Simulation summary

Calculations on a single sulfur atom on the (100) face of rhodium with transition-state theory on PBEsol with r2SCAN+rVV10's prefactor (remark: the same calculation in r2SCAN+rVV10 missed its lab check on barriers) yield a jump rate per path along the easiest diffusion direction at 25 °C of 6.3e-09 s⁻¹, a jump rate per path along the easiest diffusion direction at 100 °C of 9.9e-05 s⁻¹, a jump rate per path along the easiest diffusion direction at 250 °C of 6.0 s⁻¹ and a jump rate per path along the easiest diffusion direction at 400 °C of 2700 s⁻¹.